First-principles data

rMS-RPBEl predicts that the neutral nitrogen interstitial (N_i) in Au9MnMg2 in P4/mmm (24-atom cell, from the pure elements) (remark: doubtful: it includes the strain energy of another functional's geometry) has a defect formation enthalpy ΔHf of 3.0 eV.